cubic Cu (110) surface (Fm3̄m), 6.3 Å film
functional: DFT (PBEsol)
WF: 4.45 eV
measured: work function = 4.45 eV (fcc, (110) face)

PtNiGeSi (P4mm), (110) surface, 9.4 Å film
functional: DFT (PBE)
WF: 4.67 eV

orthorhombic ScTaGe₄ (110) surface (F222), 8.9 Å film
functional: DFT-LDA
WF: 4.11 eV

beta-Co (111) surface, 15.9 Å film
functional: RPBE
remark: doubtful
WF: 5.05 eV
measured: Co (fcc, Fm-3m): work function = 5 eV

tetragonal WGe₂ (100) surface (I4/mmm), 11.6 Å film
functional: DFT (PBEsol)
WF: 4.83 eV

monoclinic TiMoSi₂ (100) surface (P2₁/m), 9.7 Å film
functional: optB88-vdW
WF: 4.00 eV

LiNi2Sn (Fm-3m), (110) surface, 6.4 Å film
functional: DFT-LDA
WF: 4.38 eV

PdAu, (11-20) film, about 8 Å thick, with Ag for the outermost Au
functional: DFT (PBE)
WF: 4.40 eV